Simulation summary

Sr4Hf3O10 (#14) / LDA (remark: the Ruddlesden-Popper cell can't hold tilts that may lower it) / total (electronic + ionic) dielectric constant (at 0 K): 24.4
ZrCp(NMe2)3 adsorbed on bare monoclinic HfO2(-111), intact molecule, surface coverage 0.76 nm^-2 / HSE06-D3//r²SCAN+rVV10 (remark: not checked against measurements) / E_slab+ads − E_slab − E_ads,free: -3.30 eV
the reaction Ru(PF3)5(g) + 15/2 N2H4(g) → Ru(s) + 15/2 N2(g) + 5 PH3(g) + 15 HF(g) / ωB97M(2) with measured sublimation enthalpies (remark: the same calculation in ωB97M-V missed its lab check) / ΔH_rxn(298 K): 2.88 eV
PtAl (#198), isolated 0.84 nm thick (111) slab, asymmetric slab of 12 atomic layers, Pt-terminated top surface cut 0.87 Å above the next Al layer, T = 300 K, transport along [1-21] / r2SCAN (remark: not checked against measurements) / ballistic conductance divided by width (Gb/W): 3.47 G₀/nm / Sharvin conductance per unit area: 0.319 ×10¹⁵ S/m² / ballistic conductance per area normalized to the bulk value: 1.59 / conductivity ratio σ/σ_bulk assuming equal, constant relaxation times: 0.866
a-TiO2 (4.1 OH/nm²), reaction [C2H3O2]* + Hf(NMe2)4 → NMe2* + [C2H3O2]Hf(NMe2)3* (Hf(NMe2)4 = tetrakis(dimethylamido)hafnium) at a full inhibitor layer of acetic acid (bound by AcOH + OH* → C2H3O2* + H2O; 4.1 per nm²), supercell area 1.46 nm², p_gas = 10 Pa / transition-state theory on optB88-vdW//r²SCAN+rVV10 (remark: not checked against measurements; a higher saddle may lie on the way; an unconfirmed saddle; one patch of a glass that a learned potential made; with estimated vibrations) / Arrhenius activation energy for reaction from the adsorbed state (250 °C): 0.73 eV / common logarithm of the forward reaction rate coefficient (per second, from the adsorbed state) at 250 °C: 6.1 / log10 of the site-normalised forward rate (s⁻¹) at 250 °C, reverse step neglected: -1.1
amorphous InGaZnO4 (cooled at 3 K/ps), In atom (bonded to 4 O; 3.23 Å from the defect) at interstitial H (charge -1; as H on metal; nearest metals Zn at 1.8 Å, Zn at 2.0 Å, Ga at 2.0 Å, Ga at 2.8 Å and Zn at 3.1 Å) / r2SCAN (remark: such values missed their lab check, which had only other elements; a learned potential made the glass; usually not the lowest form at this charge) / indium-115 quadrupolar coupling C_Q: -411 MHz / ηQ: 0.14
Ru-substituting Si at the [001] symmetric tilt Σ5 (310) grain boundary in CsCl-type RuAl, 0.84 nm² per solute atom / PBEsol (remark: not checked against measurements) / Rice-Wang strengthening energy per solute atom (positive = strengthening, negative = embrittling), solute in its most stable site on either fracture surface: -1.37 eV
arsenic-doped 4H-SiC (P6_3mc) with [As_Si] = 3.8×10²⁰ cm⁻³ (0.781% of that sublattice), periodic array of neutral dopants, site beside 4 C (quasi-cubic), at the undoped r2SCAN lattice, site symmetry 3m / r2SCAN (remark: not checked against measurements; another form is close in energy, and other methods may prefer it) / Δ(EF − E_CBM) on switching on spin-orbit coupling for the pristine host in the rigid-band approximation (RBA) at the same n-type carrier density: 0.000 eV